Simulation summary

When Mo4Ta5 (P-3m1) is calculated with PBEsol, the density of states N(E) averaged over approximately EF ± 0.4 eV is 0.783 states/eV per atom. We ran PBEsol on HfGaCr3Se8 (R3m) (remark: doubtful: the moment doesn't fit the electron count, so bands are partly filled on this k-mesh) and found that its density of states N(E) averaged over approximately EF ± 0.4 eV is 0.267 states/eV per atom, its degree of spin polarisation around EF is 80.13 % and its largest atomic spin magnetic moment is 2.801 μ_B. When N substituting for B in AlB2-type NbB2 (P6/mmm) (1 in 16) is calculated with HSE12s, the density of states N(E) averaged over approximately EF ± 0.4 eV is 0.321 states/eV per atom. When Sc2YO4 (Cmcm) is calculated with HSE06, the density of states N(E) averaged over approximately EF ± 0.4 eV is 0.120 states/eV per atom.